Simulation summary

According to DFT-r2SCAN, AcAg2F8Na [I422, tetragonal] has an electric field gradient Vzz at Na of 0.005 ×10²¹ V/m², a sodium electric field gradient (EFG) asymmetry parameter of 0.00, an absolute value of the nuclear quadrupole coupling constant of sodium of 0.013 MHz, a highest NQR transition frequency for Na of 0.006 MHz, an electric field gradient Vzz at Ag of -10.2 ×10²¹ V/m² and a silver electric field gradient (EFG) asymmetry parameter of 0.17.
At the DFT-r2SCAN level, Ba6Fe8S15 [I4/m] shows an electric field gradient Vzz at Fe of 4.29 ×10²¹ V/m² and an iron electric field gradient (EFG) asymmetry parameter of 0.79.
At the DFT-r2SCAN level, YPd2B2C [I4/mmm] shows an electric field gradient Vzz at C of -2.94 ×10²¹ V/m² and a carbon electric field gradient (EFG) asymmetry parameter of 0.00.
According to r²SCAN+rVV10, P3SiTe4Y8 [R-3m, rhombohedral] has an electric field gradient Vzz at Si of 0.32 ×10²¹ V/m², a silicon electric field gradient (EFG) asymmetry parameter of 0.00, an electric field gradient Vzz at P of -0.41 ×10²¹ V/m² and a phosphorus electric field gradient (EFG) asymmetry parameter of 0.69.
At the DFT-r2SCAN level, Ge2SiS6 [Ibam] shows an electric field gradient Vzz at Ge of 1.19 ×10²¹ V/m², a germanium electric field gradient (EFG) asymmetry parameter of 0.85, an absolute value of the nuclear quadrupole coupling constant of germanium of 5.63 MHz, a highest NQR transition frequency for Ge of 0.882 MHz, an electric field gradient Vzz at Si of -0.95 ×10²¹ V/m² and a silicon electric field gradient (EFG) asymmetry parameter of 0.24.
According to DFT-r2SCAN, HfNb3O6 [R-3, rhombohedral] has an electric field gradient Vzz at Hf of 10.7 ×10²¹ V/m², a hafnium electric field gradient (EFG) asymmetry parameter of 0.00, an absolute value of the nuclear quadrupole coupling constant of hafnium of 870 MHz, a highest NQR transition frequency for Hf of 186 MHz, an electric field gradient Vzz at Nb of 5.14 ×10²¹ V/m² and a niobium electric field gradient (EFG) asymmetry parameter of 0.59.
At the r²SCAN+rVV10 level, CaSb2Sn2 [Cmcm, orthorhombic] shows an electric field gradient Vzz at Ca of 0.51 ×10²¹ V/m², a calcium electric field gradient (EFG) asymmetry parameter of 0.24, an absolute value of the nuclear quadrupole coupling constant of calcium of 0.506 MHz and a highest NQR transition frequency for Ca of 0.108 MHz.
At the DFT-r2SCAN level, O6Sr2TaYb [P21/c, monoclinic] shows an electric field gradient Vzz at Sr of -4.57 ×10²¹ V/m², a strontium electric field gradient (EFG) asymmetry parameter of 0.33, an absolute value of the nuclear quadrupole coupling constant of strontium of 33.7 MHz, a highest NQR transition frequency for Sr of 5.57 MHz, an electric field gradient Vzz at Ta of 2.83 ×10²¹ V/m² and a tantalum electric field gradient (EFG) asymmetry parameter of 0.69.
At the DFT-r2SCAN level, RhSi2SrZn [I-4m2, tetragonal] shows an electric field gradient Vzz at Zn of 0.10 ×10²¹ V/m², a zinc electric field gradient (EFG) asymmetry parameter of 0.00, an absolute value of the nuclear quadrupole coupling constant of zinc of 0.304 MHz, a highest NQR transition frequency for Zn of 0.091 MHz, an electric field gradient Vzz at Si of 2.11 ×10²¹ V/m² and a silicon electric field gradient (EFG) asymmetry parameter of 0.83.
At the DFT-r2SCAN level, Cu7Pt4Rh [P-3m1, trigonal] shows an electric field gradient Vzz at Rh of -3.34 ×10²¹ V/m² and a rhodium electric field gradient (EFG) asymmetry parameter of 0.00.
According to r²SCAN+rVV10, Ag2BaGeS2Se2 [C2, monoclinic] has an electric field gradient Vzz at Ba of -3.19 ×10²¹ V/m², a barium electric field gradient (EFG) asymmetry parameter of 0.43, an absolute value of the nuclear quadrupole coupling constant of barium of 18.2 MHz, a highest NQR transition frequency for Ba of 9.39 MHz, an electric field gradient Vzz at Ge of -2.11 ×10²¹ V/m² and a germanium electric field gradient (EFG) asymmetry parameter of 0.09.
At the DFT-r2SCAN level, Mg2N4SiSn [I-42m, tetragonal] shows an electric field gradient Vzz at Mg of -1.32 ×10²¹ V/m², a magnesium electric field gradient (EFG) asymmetry parameter of 0.00, an absolute value of the nuclear quadrupole coupling constant of magnesium of 6.33 MHz, a highest NQR transition frequency for Mg of 1.90 MHz, an electric field gradient Vzz at Sn of 10.2 ×10²¹ V/m² and a tin electric field gradient (EFG) asymmetry parameter of 0.00.
According to DFT-r2SCAN, Cu2Ga2LaMg [P-3m1, trigonal] has an electric field gradient Vzz at La of -3.59 ×10²¹ V/m², a lanthanum electric field gradient (EFG) asymmetry parameter of 0.00, an absolute value of the nuclear quadrupole coupling constant of lanthanum of 17.9 MHz, a highest NQR transition frequency for La of 3.83 MHz, an electric field gradient Vzz at Mg of 0.17 ×10²¹ V/m² and a magnesium electric field gradient (EFG) asymmetry parameter of 0.00.
According to DFT-r2SCAN, CoPuS3Tl [P21/m, monoclinic] has an electric field gradient Vzz at Tl of -4.23 ×10²¹ V/m², a thallium electric field gradient (EFG) asymmetry parameter of 0.80, an electric field gradient Vzz at Co of -5.60 ×10²¹ V/m², a cobalt electric field gradient (EFG) asymmetry parameter of 0.65, an absolute value of the nuclear quadrupole coupling constant of cobalt of 56.9 MHz and a highest NQR transition frequency for Co of 11.7 MHz.
According to DFT-r2SCAN, Au2HfZn [P63/mmc, hexagonal] has an electric field gradient Vzz at Hf of -16.3 ×10²¹ V/m², a hafnium electric field gradient (EFG) asymmetry parameter of 0.00, an absolute value of the nuclear quadrupole coupling constant of hafnium of 1330 MHz, a highest NQR transition frequency for Hf of 285 MHz, an electric field gradient Vzz at Zn of 8.91 ×10²¹ V/m² and a zinc electric field gradient (EFG) asymmetry parameter of 0.00.
According to r²SCAN+rVV10, V2MoO8 [Cmm2] has an electric field gradient Vzz at V of -1.86 ×10²¹ V/m², a vanadium electric field gradient (EFG) asymmetry parameter of 0.37, an absolute value of the nuclear quadrupole coupling constant of vanadium of 2.34 MHz, a highest NQR transition frequency for V of 0.493 MHz, an electric field gradient Vzz at Mo of 12.9 ×10²¹ V/m² and a molybdenum electric field gradient (EFG) asymmetry parameter of 0.18.